Calculated properties

Within hybrid DFT (HSE06), Cl3Y (P-31c) is found to have a calculated Eg^dir of 6.28 eV and a calculated band-gap energy (incl. SOC) of 6.03 eV. Within hybrid DFT (HSE06), Cs2LuS4Tm (P-3m1) (remark: 4f levels left out) is found to have a calculated Eg^dir of 3.87 eV. gamma-FeLiO2 was studied in hybrid DFT (HSE06), where its calculated Eg^dir equals 3.55 eV. K7US6 (R3) was studied in hybrid DFT (HSE06), where its calculated Eg^dir equals 2.61 eV. Within hybrid DFT (HSE06), BaCeCs2Se4 (P2/m) is found to have a calculated Eg^dir of 1.72 eV, a calculated band-gap energy (incl. SOC) of 1.46 eV and a calculated SOC-corrected minimum direct gap of 1.63 eV. Within hybrid DFT (HSE06), Nd2O4SeSi (Pbcm) (remark: 4f levels left out) is found to have a calculated Eg^dir of 3.67 eV. F5O2Sb3 (P2/c) was studied in hybrid DFT (HSE06), where its calculated Eg^dir equals 4.91 eV, its calculated band-gap energy (incl. SOC) equals 4.87 eV and its calculated SOC-corrected minimum direct gap equals 4.87 eV. Within hybrid DFT (HSE06), cubic double perovskite Cl6Cs2InK is found to have a calculated Eg^dir of 5.18 eV and a calculated band-gap energy (incl. SOC) of 5.16 eV.